Computed values

[DFT-PBEsol] GaAlN2 in No. 8: average volume per atom = 10.9 Å³/atom
[DFT-PBE] Ni4AgCuSn2 in No. 166: a = 4.302 Å, length of lattice vector c = 21.20 Å, mass density = 9.433 g cm⁻³, mean distance to the closest neighbouring atom = 2.573 Å